[r2SCAN+rVV10] KC6HO4Cl2·2H2O (011) surface in P21/c, #14, top layer H (out of CHO), then O (out of CHO), H2Cl (out of C2H2OCl), H, a half layer of O, C2O (out of C2H2OCl), HO, CH (out of CHO), C, 2 O, HO, C2HCl, CO (out of CHO) and KO: occupied surface-state level above the bulk VBM = 0.21 eV, unoccupied surface-state depth (Ec − Ess) = 0.12 eV, half the trace of the surface stress tensor (tensile positive) = 0.0 N/m